Calculated properties

At the a learned potential, on a structure that the potential relaxed and DFT didn't level, K2Tl2Al3F13 (space group P2/m) shows an equilibrium volume V0 from ML force field relaxation only (no DFT relaxation) of 14.38 Å³ per atom, an E_f (MLIP energy and geometry, not DFT-relaxed) of -3.337 eV atom⁻¹ and a ML-potential decomposition energy (negative if stable, structure relaxed by the potential and not by DFT) of 32 meV per atom.

At the a learned potential, on a structure that the potential relaxed and DFT didn't level, Tm5MgAl2 (space group Fmmm) shows an equilibrium volume V0 from ML force field relaxation only (no DFT relaxation) of 25.68 Å³ per atom, an E_f (MLIP energy and geometry, not DFT-relaxed) of -0.195 eV atom⁻¹ and a ML-potential decomposition energy (negative if stable, structure relaxed by the potential and not by DFT) of 60 meV per atom.

At the a learned potential, on a structure that the potential relaxed and DFT didn't level, K3MnSe4 (space group P-3) shows an equilibrium volume V0 from ML force field relaxation only (no DFT relaxation) of 39.06 Å³ per atom, an E_f (MLIP energy and geometry, not DFT-relaxed) of -0.895 eV atom⁻¹ and a ML-potential decomposition energy (negative if stable, structure relaxed by the potential and not by DFT) of 203 meV per atom.

According to a learned potential, on a structure that the potential relaxed and DFT didn't, BeGeB2O6 (space group P1) has an equilibrium volume V0 from ML force field relaxation only (no DFT relaxation) of 8.11 Å³ per atom, an E_f (MLIP energy and geometry, not DFT-relaxed) of -2.468 eV atom⁻¹ and a ML-potential decomposition energy (negative if stable, structure relaxed by the potential and not by DFT) of 115 meV per atom.